Calculated properties

Crystal & Case & Method & Remark & Result \\
\hline
Y,Sc-codoped polar orthorhombic (Pca2_1) Hf0.5Zr0.5O2 with Y on 3.12% and Sc on 3.12% of the cation sites and compensating vacancies on 1.56% of the O sites & zero stress, one Hf15Zr15YScO63 SQS supercell, coherent switching path through the t-phase & LDA & not checked against measurements & switching barrier 41.1 meV per formula unit; energy of the reversed state relative to the start, with the dopants left in place 9.0 meV per formula unit; spontaneous polarization (half the charge switched along c) 52.2 μC/cm² \\
scandium-doped HfO2 in the polar Pca2_1 phase, Sc on 12.5% of cation sites with compensating V_O on 3.12% of O sites & zero stress, one Hf28Sc4O62 SQS supercell, coherent switching path through the t-phase & HSE06 on r2SCAN+rVV10 geometries & not checked against measurements & switching barrier 56.9 meV per formula unit \\
polar orthorhombic Hf0.5Zr0.5O2 (space group Pca2_1) with 3.12% of the cations replaced by Lu and 3.12% by Ta & zero stress, one Hf15Zr15LuTaO64 SQS supercell, coherent switching path through the t-phase & HSE06 on r2SCAN+rVV10 geometries & not checked against measurements & switching barrier 56.3 meV per formula unit \\
wurtzite Al0.75Sc0.25N alloyed with La at 8.33% of the cation sites & (0001) film biaxially strained by 0%, one Al32Sc12La4N48 SQS, P reversal in 48 f.u., lowest path found, path unconstrained & HSE06 on r2SCAN+rVV10 geometries & not checked against measurements & switching barrier 58.4 meV per formula unit \\
Li/V co-substituted wurtzite AlN with cation-site fractions of 4.17% Li and 4.17% V & fully relaxed, one Al44Li2V2N48 SQS, uniform switching through the layered hexagonal (P6_3/mmc) structure & LDA & not checked against measurements & switching barrier 134.8 meV per formula unit; energy of the reversed state relative to the start, with the dopants left in place 4.6 meV per formula unit; spontaneous polarization (half the charge switched along c) 134.6 μC/cm² \\
ZrO2:Ce (Pca2₁, Ce on 6.25% of cation sites) & uniform switching with polar-spacer interchange, (001) film, ε_biax = 0%, one quasirandom Zr30Ce2O64 cell & PBEsol & not checked against measurements & switching barrier 32.4 meV per formula unit; energy of the reversed state relative to the start, with the dopants left in place 0.0 meV per formula unit; spontaneous polarization (half the charge switched along c) 51.3 μC/cm² \\
wurtzite GaN with Sc on 25% of the cation sites & (0001) film at -2% biaxial strain, one quasi-random Ga36Sc12N48 cell, lowest unconstrained path found for polarization reversal in 48 formula units & HSE06 on r2SCAN+rVV10 geometries & not checked against measurements & switching barrier 93.1 meV per formula unit \\
wurtzite Al0.75Sc0.25N with B on 4.17% of the cation sites & stress-free, one quasi-random Al34Sc12B2N48 cell, uniform polarization reversal through the layered hexagonal structure & LDA & not checked against measurements & switching barrier 90.6 meV per formula unit; energy of the reversed state relative to the start, with the dopants left in place 0.0 meV per formula unit \\
polar o-phase of ZrO2 (Pca2₁) & (111) thin film, 0% biaxial misfit strain, collective polarization reversal passing through the tetragonal structure & LDA & not checked against measurements & switching barrier 39.8 meV per formula unit; spontaneous polarization (half the charge switched along c) 56.4 μC/cm² \\
Ta- and N-doped o-ZrO2 (Pca2₁), Ta on 3.12% of cation sites and N on 1.56% of anion sites & stress-free, single Zr31TaO63N special quasirandom structure, collective polarization reversal through the Pbcm intermediate with oxygen crossing the cation planes & r2SCAN & not checked against measurements & switching barrier 140.9 meV per formula unit; energy of the reversed state relative to the start, with the dopants left in place 4.1 meV per formula unit; spontaneous polarization (half the charge switched along c) 67.8 μC/cm² \\
wurtzite Zn0.67Mg0.33O with substitutional Na on 4.17% of cations, charge-compensated by O vacancies on 2.08% of the O sublattice & fully relaxed, one Zn30Mg16Na2O47 SQS, uniform switching through the layered hexagonal (P6_3/mmc) structure & r2SCAN+rVV10 & not checked against measurements & switching barrier 40.1 meV per formula unit; energy of the reversed state relative to the start, with the dopants left in place 4.6 meV per formula unit; spontaneous polarization (half the charge switched along c) 77.2 μC/cm² \\
polar orthorhombic ZrO2 (space group Pca2_1) with 6.25% of the cations replaced by Sc and 6.25% by Ta & stress-free, one Zr28Sc2Ta2O64 SQS, most favourable unconstrained ferroelectric reversal path identified in a cell of 32 f.u. & HSE06 on r2SCAN+rVV10 geometries & not checked against measurements & switching barrier 40.2 meV per formula unit \\
polar orthorhombic HfO2 (space group Pca2_1) with 3.12% of the cations replaced by Gd and 3.12% by Nb & stress-free, one Hf30GdNbO64 SQS, most favourable unconstrained ferroelectric reversal path identified in a cell of 32 f.u. & HSE06 on r2SCAN+rVV10 geometries & not checked against measurements & switching barrier 67.5 meV per formula unit \\
wurtzite Al0.67Sc0.33N alloyed with Lu at 2.08% of the cation sites & stress-free, one Al31Sc16LuN48 SQS, most favourable unconstrained ferroelectric reversal path identified in a cell of 48 f.u. & PBEsol & not checked against measurements & switching barrier 59.3 meV per formula unit \\
magnesium-doped Hf0.5Zr0.5O2 in the polar Pca2_1 phase, Mg on 3.12% of cation sites with compensating V_O on 1.56% of O sites & (111) film, +3% biaxial strain, Zr16Hf15MgO63 SQS cell, homogeneous polarization switching via Pbcm with O crossing the cation planes & r2SCAN+rVV10 & not checked against measurements & switching barrier 161.4 meV per formula unit; energy of the reversed state relative to the start, with the dopants left in place -3.6 meV per formula unit; spontaneous polarization (half the charge switched along c) 73.5 μC/cm²; spontaneous polarization (normal to the film) 41.3 μC/cm² \\
scandium-doped ZrO2 in the polar Pca2_1 phase, Sc on 6.25% of cation sites with compensating V_O on 1.56% of O sites & (001) film biaxially strained by -2%, one Zr30Sc2O63 SQS, P reversal in 32 f.u., lowest path found, path unconstrained & HSE06 on r2SCAN+rVV10 geometries & not checked against measurements; the path passes a structure below both polar states & switching barrier 28.8 meV per formula unit \\
oxygen-deficient wurtzite Zn0.67Mg0.33O (2.08% of O sites vacant, no charge compensation) & fully relaxed, one Zn32Mg16O47 SQS, uniform switching through the layered hexagonal (P6_3/mmc) structure & HSE06 on r2SCAN+rVV10 geometries & not checked against measurements & switching barrier 71.1 meV per formula unit \\
wurtzite GaN with Ca on 8.33% of the cation sites and Si on 8.33% of the cation sites & stress-free, one quasi-random Ga40Ca4Si4N48 cell, lowest unconstrained path found for polarization reversal in 48 formula units & r2SCAN+rVV10 & not checked against measurements & switching barrier 96.3 meV per formula unit \\
wurtzite ZnO with 50% Mg on the cation sublattice, the Mg atoms filling neighboring basal planes in turn & mechanically free, Zn24Mg24O48 cell, homogeneous polarity inversion along the layered hexagonal pathway & r2SCAN & not checked against measurements & switching barrier 39.3 meV per formula unit; energy of the reversed state relative to the start, with the dopants left in place 0.0 meV per formula unit \\
gadolinium-doped Hf0.5Zr0.5O2 in the polar Pca2_1 phase, Gd on 12.5% of cation sites with compensating V_O on 3.12% of O sites & stress-free, one Hf14Zr14Gd4O62 SQS, most favourable unconstrained ferroelectric reversal path identified in a cell of 32 f.u. & HSE06 on r2SCAN+rVV10 geometries & not checked against measurements & switching barrier 70.1 meV per formula unit \\
wurtzite AlN with substitutional Be on 6.25% of cations, charge-compensated by N vacancies on 2.08% of the N sublattice & stress-free, one Al45Be3N47 SQS, most favourable unconstrained ferroelectric reversal path identified in a cell of 48 f.u. & HSE06 on r2SCAN+rVV10 geometries & not checked against measurements & switching barrier 77.6 meV per formula unit \\
wurtzite GaN with B on 25% of the cation sites & stress-free, one quasi-random Ga36B12N48 cell, lowest unconstrained path found for polarization reversal in 48 formula units & r2SCAN & not checked against measurements & switching barrier 81.8 meV per formula unit \\
wurtzite GaN with Be on 4.17% of the cation sites and O on 4.17% of the anion sites & stress-free, one quasi-random Ga46Be2N46O2 cell, uniform polarization reversal through the layered hexagonal structure & r2SCAN & not checked against measurements & switching barrier 469.6 meV per formula unit; energy of the reversed state relative to the start, with the dopants left in place 0.9 meV per formula unit; spontaneous polarization (half the charge switched along c) 132.8 μC/cm² \\
scandium-doped Hf0.5Zr0.5O2 in the polar Pca2_1 phase, Sc on 6.25% of cation sites with compensating V_O on 1.56% of O sites & uniform switching with polar-spacer interchange, (001) film, ε_biax = -3%, one quasirandom Hf15Zr15Sc2O63 cell & r2SCAN+rVV10 & not checked against measurements & switching barrier 59.6 meV per formula unit; energy of the reversed state relative to the start, with the dopants left in place 21.1 meV per formula unit; spontaneous polarization (half the charge switched along c) 58.6 μC/cm² \\
wurtzite GaN alloyed with Y at 8.33% of the cation sites & (0001) film biaxially strained by +2%, one Ga44Y4N48 SQS, P reversal in 48 f.u., lowest path found, path unconstrained & r2SCAN+rVV10 & not checked against measurements & switching barrier 91.5 meV per formula unit \\
barium-doped ZrO2 in the polar Pca2_1 phase, Ba on 3.12% of cation sites with compensating V_O on 1.56% of O sites & uniform switching with polar-spacer interchange, (111) film, ε_biax = -1%, one quasirandom Zr31BaO63 cell & PBEsol & not checked against measurements & switching barrier 49.2 meV per formula unit; energy of the reversed state relative to the start, with the dopants left in place 33.4 meV per formula unit; spontaneous polarization (half the charge switched along c) 50.6 μC/cm² \\
La,Y-codoped polar orthorhombic (Pca2_1) Hf0.5Zr0.5O2 with La on 3.12% and Y on 3.12% of the cation sites and compensating vacancies on 1.56% of the O sites & stress-free, single Hf15Zr15LaYO63 special quasirandom structure, collective polarization reversal through the Pbcm intermediate with oxygen crossing the cation planes & PBEsol & not checked against measurements & switching barrier 142.6 meV per formula unit; energy of the reversed state relative to the start, with the dopants left in place -2.4 meV per formula unit; spontaneous polarization (half the charge switched along c) 65.9 μC/cm² \\
Y,Si-codoped polar orthorhombic (Pca2_1) ZrO2 with Y on 12.5% and Si on 6.25% of the cation sites and compensating vacancies on 3.12% of the O sites & stress-free, single Zr26Y4Si2O62 special quasirandom structure, collective polarization reversal through the Pbcm intermediate with oxygen crossing the cation planes & LDA & not checked against measurements & switching barrier 168.1 meV per formula unit; energy of the reversed state relative to the start, with the dopants left in place 22.0 meV per formula unit; spontaneous polarization (half the charge switched along c) 77.9 μC/cm² \\
samarium-doped HfO2 in the polar Pca2_1 phase, Sm on 6.25% of cation sites with compensating V_O on 1.56% of O sites & stress-free, single Hf30Sm2O63 special quasirandom structure, collective polarization reversal through the Pbcm intermediate with oxygen crossing the cation planes & HSE06 on r2SCAN+rVV10 geometries & not checked against measurements & switching barrier 184.9 meV per formula unit \\
strontium-doped HfO2 in the polar Pca2_1 phase, Sr on 3.12% of cation sites with compensating V_O on 1.56% of O sites & (111) film biaxially strained by +3%, one Hf31SrO63 SQS, P reversal in 32 f.u., lowest path found, path unconstrained & r2SCAN+rVV10 & not checked against measurements; the path passes a structure below both polar states & switching barrier 20.9 meV per formula unit \\
polar orthorhombic (Pca21) Hf0.5Zr0.5O2 with Ti on 6.25% of the cation sites & stress-free, one quasi-random Hf15Zr15Ti2O64 cell, uniform polarization reversal through the tetragonal structure & r2SCAN+rVV10 & not checked against measurements & switching barrier 56.7 meV per formula unit; energy of the reversed state relative to the start, with the dopants left in place 2.4 meV per formula unit; spontaneous polarization (half the charge switched along c) 53.7 μC/cm² \\
Mg/Hf co-substituted wurtzite AlN with cation-site fractions of 4.17% Mg and 4.17% Hf & fully relaxed, one Al44Mg2Hf2N48 SQS, uniform switching through the layered hexagonal (P6_3/mmc) structure & PBEsol & not checked against measurements & switching barrier 158.3 meV per formula unit; energy of the reversed state relative to the start, with the dopants left in place 2.5 meV per formula unit; spontaneous polarization (half the charge switched along c) 129.3 μC/cm² \\